Calculated properties

DFT-PBE predicts that SbInS$_2$ [P$\bar{6}$m2, hexagonal] (remark: without LO-TO splitting) has a highest zone-center phonon frequency of 271 cm⁻¹.
DFT-r2SCAN gives HfZrN [Cmmm] (-1% uniaxial strain along [010]) (remark: without LO-TO splitting) a highest zone-center phonon frequency of 562 cm⁻¹.
MACE-MPA-0+D3(BJ) (machine-learned potential) predicts that ordered Cd$_{0.5}$Hg$_{0.5}$I$_2$ [P$\bar{4}$m2, tetragonal] (-2.25% biaxial strain in the (001) plane) (remark: without LO-TO splitting) has a highest zone-center phonon frequency of 165 cm⁻¹.
PET-OMAD-S (machine-learned potential) predicts that ordered Ge$_{1.5}$Si$_{1.5}$N$_4$ [R3, rhombohedral] (remark: without LO-TO splitting) has a highest zone-center phonon frequency of 894 cm⁻¹.
DFT-PBEsol gives MgZnO2 [Cm] (remark: without LO-TO splitting) a highest zone-center phonon frequency of 546 cm⁻¹.
SevenNet-l3i5 (machine-learned potential) gives ordered GeS$_{0.25}$Te$_{0.75}$ [Pm, monoclinic] (remark: without LO-TO splitting) a highest zone-center phonon frequency of 204 cm⁻¹.
SevenNet-l3i5 (machine-learned potential) predicts that Ba$_2$SnNbO$_6$ [P4/mmm, tetragonal] (remark: without LO-TO splitting) has a highest zone-center phonon frequency of 554 cm⁻¹.
PET-OMat-S (machine-learned potential) gives MoZrV$_2$Si$_4$ [Pmm2, orthorhombic] (remark: without LO-TO splitting) a highest zone-center phonon frequency of 419 cm⁻¹.